Simulation summary

Within r2SCAN meta-GGA, orthorhombic WMg3N4 (Pmn21) is found to have a net magnetization of 0.00 μB per atom. monoclinic HgCu2GeTe3S (Cm) was studied in r2SCAN+rVV10, where its net magnetization equals 0.00 μB per atom. trigonal Zr6ON (P-31c) was studied in r2SCAN meta-GGA, where its net magnetization equals 0.00 μB per atom. hexagonal MoLaGe3 (P63/mmc) was studied in r2SCAN meta-GGA, where its net magnetization equals 0.00 μB per atom.